Computed values

Formula & System & Theory & Remark & Relaxed d$_{min}$(vac–N) [Å] & Relaxed d$_{min}$(vac–Al) [Å] \\
\hline
short-circuited metal-insulator-metal stack (metal: Al(111), insulator: wurtzite AlN(0001)) & 8 cation planes thick, fcc Al strained to fit the film, abrupt single-domain model, polarized from bottom to top, with one N vacancy in the layer of cation plane 2 from the bottom, one per 58 Å², neutral cell & r²SCAN+rVV10 & not checked against measurements; an electrode reconstructed & 2.93 & 1.88 \\